First-principles data

We ran DFT (PBE) on a germanium atom occupying an aluminum lattice site (site 1 of 5) in ordered AlP0.2As0.8 [#8] (1-in-15 replacement) and found that its calculated widest DOS gap near the Fermi level EF is 1.056 eV and its calculated gap between the highest occupied and lowest unoccupied levels is 0.000 eV. We ran PBE+D3(BJ) on Li3Sb [#194] and found that its calculated widest DOS gap near the Fermi level EF is 0.335 eV and its calculated gap between the highest occupied and lowest unoccupied levels is 0.335 eV. Experiment gives it a band gap of 1.0 eV (α, Na3As type, thermal gap, approximate). When ordered In0.5Al0.5N [#26] is calculated with DFT (PBE), the calculated widest DOS gap near the Fermi level EF is 1.252 eV and the calculated gap between the highest occupied and lowest unoccupied levels is 1.252 eV. In experiments on In0.5Al0.5N (alloy, wurtzite, P63mc), the optical gap is 2.56 eV (film, sputtered on sapphire, degenerate n-type 10^20-10^21 cm-3, Burstein-Moss shifted). We ran HSE06@PBE on O substituting for F (next to 3 Ca, 6 F and 1 Pb) in Ca3PbF8 [Cmmm] (1 in 16) and found that its calculated widest DOS gap near the Fermi level EF is 3.860 eV, its calculated gap between the highest occupied and lowest unoccupied levels is 2.014 eV, its total magnetization of the cell is 1 μ_B and its largest local spin magnetic moment μ_spin is 0.301 μ_B.